Formula	Space group	System	Functional	Remark	Conduction band minimum below the vacuum level [eV]	measured
LaAgOS	P4/nmm	(100) facet, 8.2 Å film	DFT (r2SCAN)	-	2.54	-
zinc-blende Si0.5Ge0.5	-	(110) facet, 5.9 Å film, hydrogen-capped	HSEsol	-	3.01	-
GaAlNP	R3m	(11-20) facet, 3.5 Å film	PBE+D3(BJ)	-	3.22	-
chalcopyrite AgInSe2	I-42d	(110) facet, 8.6 Å film	LAK	-	4.32	-
ordered SnS1.5Se0.5	Imm2	(110) facet, 5.2 Å film	PW91	-	4.45	-
ordered Hf0.5Zr0.5S2	P2/m	sheet, 2 layers	HSE06@PBE	-	4.92	-
Ga6TeS5	-	sheet	DFT (PBE)	doubtful	4.06	-
ilmenite-type MgSnO3	-	(11-20) facet, 10.6 Å film	DFT (PBE)	-	5.50	-
H2MnO2	-	sheet	r2SCAN+rVV10	-	1.35	-
Zn2PI	P3m1	(11-20) facet, 6.1 Å film	DFT (PBEsol)	-	3.52	-
InScO3	R3c	(11-20) facet, 10.9 Å film	DFT (r2SCAN)	-	4.22	-
C	Fd-3m	(110) surface, 8.8 Å film, hydrogen-capped	DFT (PBEsol)	-	0.98	-
In2WO6	P4_2/mnm	(001) facet, 19.3 Å film	DFT (PBEsol)	-	3.57	-
Ga2AlAsSb2	-	(010) film, about 9 Å thick ({100} on the underlying tetragonal axes), with P for the outermost As	PW91	-	4.09	-
CdZnTe2	Cm	(010) surface, 11.1 Å film	DFT (r2SCAN)	-	3.55	-
SnZnSeTe	R3m	(11-20) facet, 10.2 Å film	DFT (PBE)	-	3.74	-
zinc-blende Sn0.5Ge0.5	-	(110) facet, 11.0 Å film, hydrogen-capped	DFT (PBEsol)	-	4.15	-
Mg3P2	Pn-3m	(111) surface, 3.5 Å film	HSE06@PBE	-	2.69	-
PdTeSe	P3m1	(11-20) facet, 4.0 Å film	DFT (PBE)	-	4.06	-
rock-salt LaAs	Fm-3m	(001) facet, 9.2 Å film	DFT (r2SCAN)	-	3.64	-
CeCo2Si2	I4/mmm	(100) surface, 3.9 Å film	DFT (r2SCAN)	-	3.88	-
Al5GaSe6	-	sheet	LAK	doubtful	3.37	-
3C-SiC	F-43m	(110) surface, 4.6 Å film, hydrogen-capped	DFT (PBEsol)	-	2.65	-
delta-GaSe	-	sheet, 3 layers	PBEsol+D3(BJ)	-	3.94	GaSe (phase not stated): electron affinity 3.35 eV